1. As on Ga's site with added H near the interface of Al2O3 on cation-terminated In0.5Ga0.5As(001), 0.6 Å into the In0.5Ga0.5As from interface 1, the upper cation-terminated (001) face of In0.5Ga0.5As against Al2O3: TASK (remark: one site in one model; one charge is only metastable; the passivant doesn't stay bonded at the defect; includes a wider rearrangement of the stack; the same calculation in HSE06 missed its lab check) Et − Ev (+3/+1), In0.5Ga0.5As -0.36 eV, Et − Ev (+2/+1), In0.5Ga0.5As -0.79 eV